{"compound": "heavily phosphorus-doped ZnSe (F-43m, 1.4×10²¹ dopant atoms/cm³ on 6.25% of the selenium sites)", "system": "periodic array of neutral dopants, at the undoped r2SCAN lattice, no spin-orbit coupling", "method": "LAK on r2SCAN geometries", "remark": "not checked against measurements", "dopant scattering strength for holes 0.21 eV from the band edge at scattering vector 0.78 Å⁻¹, as rms matrix element times cell volume [eV Å³]": 100}